AM05 run on MgPbF6 (R-3), Bi substituting for Pb, 1 in 4 (remark: doubtful: it includes the strain energy of another functional's geometry) finished: substitution energy E_sub = -0.26 eV
AM05 run on lanthanum lutetium oxide (LaLuO3) (P3m1, trigonal), (11-20) surface, 7.5 Å thick film finished: EA = 0.68 eV
DFT (r2SCAN) run on orthorhombic PtSi (Pnma), (110) surface, 4.5 Å film finished: average nearest-neighbor distance = 2.343 Å, slab thickness d between the centres of the outermost atoms = 3.643 Å, minimum distance between any two atoms = 2.281 Å
DFT (r2SCAN) run on FrCuAs(010) surface (C2/m, monoclinic), 8.3 Å thick film finished: vacuum work function = 3.81 eV
EV93 run on Pd4CuGaAs (P4/mmm), neutral Ga vacancy, 28-atom cell finished: near-Fermi-level density of states (DOS, window half-width ≈ 0.4 eV) = 0.284 states/eV per atom
AM05 run on Ca2Pt7CuP3 (I-4m2), neutral Cu interstitial, 26-atom cell, from the pure elements (remark: doubtful: it includes the strain energy of another functional's geometry) finished: E_form = 0.33 eV
MS-B86bl run on Ca2PdAu3In2 (P3m1, trigonal), Sr substituting for Ca (14-fold site), 1 out of 8 finished: near-Fermi-level density of states (DOS, window half-width ≈ 0.4 eV) = 0.424 states/eV per atom
DFT (LDA) run on VIr3 (Pm-3m) finished: near-Fermi-level density of states (DOS, window half-width ≈ 0.4 eV) = 0.707 states/eV per atom